Simulation summary

wurtzite GaN (P6_3mc), B–Al complex (B_Ga–Al_Ga), charge +1, spin 1/2, about Cs symmetry, nucleus: Ga with 4 N at 1.93 to 2.05 Å, 5.23 Å from the atom with the most spin, mean of 2 alike
functional: DD-PBE0 on HSE06 geometries
e²qQ/h for ⁶⁹Ga: 24.7 MHz
N↑ − N↓ in the atom's Voronoi cell: 0.001 electrons